Calculated properties

Neutral antisite titanium on the molybdenum sublattice (TiMo) in TiMoMn$_{4}$ [F$\bar{4}$3m] (24 atoms/cell) was studied in AM05, where its density of states within about 0.4 eV of the Fermi level equals 1.448 states/eV per atom.